Simulation summary

crystal & symmetry & system & method & ΔE_sub [eV] \\
\hline
H2MnP2O7 & C2/c, no. 15 & Si at the P position (Si(P)), 1 of 8 replaced & r2SCAN & -0.97 \\
LaCu2Sb2Se2O4 & I4/mmm, no. 139 & Co at the Cu position (Co(Cu)), 1 of 8 replaced & rVV10 & 0.13 \\